{"compound": "Cu₃CdSbS₅", "space_group": "P-4, no. 81", "method": "r²SCAN+rVV10", "calculated band gap [eV]": 0.00}
{"compound": "Cs₂Te", "space_group": "P6₃/mmc, no. 194", "method": "r²SCAN+rVV10", "shear modulus [GPa]": 3, "Young's modulus [GPa]": 9}